DFT results

We ran DFT (r2SCAN) on the (100) surface of Sc4YN5 (space group C2/m) (9.4 Å film) and found that its electron affinity χ is 2.95 eV.
When the (100) surface of CsO3Cl (space group Pmn21) (13.1 Å film) is calculated with PW91, the electron affinity χ is 0.73 eV.